{"formula": "In2AlN3", "sg": "P63mc", "case": "V_N^0 (next to 3 Al and 1 In), supercell size: 48 atoms, reference: pure elements", "xc": "r2SCAN+D3(BJ)-ATM", "formation enthalpy [eV]": 3.96}
{"formula": "Pd3S4", "sg": "Fd-3m", "case": "S_Pd^0 (6-fold site), in the sulfur-rich limit, using a cell of 56 atoms", "xc": "PBEsol", "formation enthalpy [eV]": 1.15}
{"formula": "Ta2PtAl3", "sg": "R-3m", "case": "neutral Pt-on-Ta antisite, 24-atom cell, from the pure elements", "xc": "r2SCAN", "formation enthalpy [eV]": 0.68}
{"formula": "PdNb2S6", "sg": "C2/m", "case": "neutral Pd interstitial, 27-atom cell, from the pure elements", "xc": "r2SCAN+rVV10", "formation enthalpy [eV]": -0.13}
{"formula": "In2SSeTe", "case": "neutral In vacancy (5-fold site) in a sheet, 35-atom cell, from the pure elements", "xc": "PET-OMat-S (machine-learned potential)", "remark": "doubtful: the cells may differ in a second way, such as a distortion that only some of them made, so their differences needn't come from the stated change", "formation enthalpy [eV]": 1.17}
{"formula": "InYAl2N4", "sg": "P3m1", "case": "In_i^0, +3% biaxial strain in the (0001) plane of the ordered structure, 32-atom supercell, referenced to the pure elements", "xc": "PBEsol", "formation enthalpy [eV]": 4.03}
{"formula": "Ti4Cu3Al", "sg": "P4mm", "case": "V_Ti^0 (site 3 of 4), supercell size: 32 atoms, reference: pure elements", "xc": "PBEsol", "formation enthalpy [eV]": 2.69}
{"formula": "Sc3PdCu8", "sg": "P3m1", "case": "Pd_Cu^0 (site 1 of 4), supercell size: 36 atoms, reference: pure elements", "xc": "r2SCAN", "formation enthalpy [eV]": -0.83}
{"formula": "Hf2Nb2C3", "sg": "P-1", "case": "Nb_i^0, supercell size: 35 atoms, reference: pure elements", "xc": "r2SCAN", "formation enthalpy [eV]": 6.57}
{"formula": "SnGe11Si2", "sg": "Cm", "case": "neutral Si interstitial, 42-atom cell, from the pure elements", "xc": "LAK", "remark": "doubtful: it includes the strain energy of another functional's geometry", "formation enthalpy [eV]": 4.73}
{"formula": "SrCaAg", "sg": "I4mm", "case": "neutral Ca vacancy, 27-atom cell, from the pure elements", "xc": "PBEsol", "formation enthalpy [eV]": 1.12}
{"formula": "Na2SVO4F3", "sg": "P-1", "case": "neutral V vacancy (site 1 of 2), 44-atom cell, from the pure elements", "xc": "r2SCAN", "formation enthalpy [eV]": 7.61}
{"formula": "CuInHf2O6", "sg": "R3", "case": "Hf_i^0, supercell size: 70 atoms, reference: pure elements", "xc": "r2SCAN+D3(BJ)", "remark": "doubtful", "formation enthalpy [eV]": 0.72}
{"formula": "CdHg3Se2Te2", "sg": "R3m", "case": "V_Hg^0 (next to 1 Se and 3 Te), supercell size: 32 atoms, reference: pure elements", "xc": "MS-PBEl", "remark": "doubtful: it includes the strain energy of another functional's geometry", "formation enthalpy [eV]": 1.33}
{"formula": "LaCu4AsP2", "sg": "P4/nmm", "case": "neutral As vacancy, 32-atom cell, from the pure elements", "xc": "PBEsol", "formation enthalpy [eV]": 1.93}
{"formula": "BaSrSi", "sg": "Pnma", "case": "V_Sr^0, supercell size: 24 atoms, reference: pure elements", "xc": "SOGGA11", "remark": "doubtful: it includes the strain energy of another functional's geometry", "formation enthalpy [eV]": 1.83}
{"formula": "SnGe8Si3", "sg": "Pm", "case": "V_Si^0 (site 3 of 3), supercell size: 24 atoms, reference: pure elements", "xc": "r2SCAN", "formation enthalpy [eV]": 2.39}
{"formula": "Sc5Pd2As", "sg": "Fmmm", "case": "V_Sc^0 (11-fold site), supercell size: 32 atoms, reference: pure elements", "xc": "HSE06", "remark": "doubtful: it includes the strain energy of another functional's geometry", "formation enthalpy [eV]": 2.39}
{"formula": "Nb5Ir4Zn", "sg": "P4/mmm", "case": "V_Ir^0 (site 2 of 2), supercell size: 40 atoms, reference: pure elements", "xc": "PET-OMat-S (machine-learned potential)", "formation enthalpy [eV]": 2.81}
{"formula": "RhPd2In4", "sg": "I4/mmm", "case": "Rh_In^0, supercell size: 28 atoms, reference: pure elements", "xc": "PET-OMat-S (machine-learned potential)", "formation enthalpy [eV]": 0.56}
{"formula": "ScIn2AlN4", "sg": "P3m1", "case": "neutral Al vacancy, 32-atom cell, from the pure elements", "xc": "SevenNet-0 (machine-learned potential)", "formation enthalpy [eV]": 7.43}
{"formula": "LaY14Zr", "sg": "P4/mmm", "case": "V_Y^0 (site 2 of 5), supercell size: 32 atoms, reference: pure elements", "xc": "HSE06", "remark": "doubtful: it includes the strain energy of another functional's geometry", "formation enthalpy [eV]": 1.85}
{"formula": "PdAgO2", "sg": "P2/m", "case": "V_Pd^0 (6-fold site), supercell size: 24 atoms, reference: pure elements", "xc": "AM05", "remark": "doubtful: it includes the strain energy of another functional's geometry", "formation enthalpy [eV]": 3.53}
{"formula": "AgAl2Te4", "sg": "P-42m", "case": "neutral Ag vacancy, 28-atom cell, from the pure elements", "xc": "r2SCAN+SOC", "remark": "doubtful: it includes the strain energy of another functional's geometry", "formation enthalpy [eV]": -0.19}